Computed values

| compound | space group | case | functional | remark | E_f [eV per atom] |
|---|---|---|---|---|---|
| SrAgVTe3 | No. 11 | - | HSE06 | doubtful: it includes the strain energy of another functional's geometry | -0.97 |
| Cu2TeBr6 | No. 148 | two-dimensional crystal, 1 layer | r²SCAN+D3(BJ) | - | -0.47 |
| AlIn3AsSb3 | No. 8 | - | OFR2 | - | -0.22 |
| YAgSn2S4 | No. 10 | - | r2SCAN | - | -0.92 |
| MnAu3 | I4/mmm | - | PET-OMat-S (machine-learned potential) | - | -0.10 |
| Co5Pd | P-3m1 | - | PBEsol | - | 0.06 |
| Sc2PdCu2 | No. 139 | - | HSE06 | doubtful: it includes the strain energy of another functional's geometry | -0.57 |
| Ta5Sn | No. 65 | - | PET-OMat-S (machine-learned potential) | - | -0.02 |
| CaMgMo2O8 | No. 89 | - | PBEsol | - | -2.40 |
| In4Ga3As4Sb3 | No. 160 | - | r2SCAN | - | -0.28 |
| Ag8In3 | No. 12 | - | HSE06 | doubtful: it includes the strain energy of another functional's geometry | -0.07 |
| Ba3SrAu2O | No. 71 | - | TM | doubtful: it includes the strain energy of another functional's geometry | -1.06 |
| Sr2OsRhO6 | R-3 | - | r2SCAN | - | -1.99 |
| AgSb3 | No. 166 | - | HSE06 | doubtful: it includes the strain energy of another functional's geometry | 0.13 |
| Sc3Ir2In3 | No. 189 | - | PBEsol | - | -0.67 |
| Ba2Sr2N2FBr | No. 10 | - | WC | doubtful: it includes the strain energy of another functional's geometry | -1.83 |